DFT results

PBEsol run on Hg2B (P-3m1, no. 164) finished: heat of formation = 0.38 eV/atom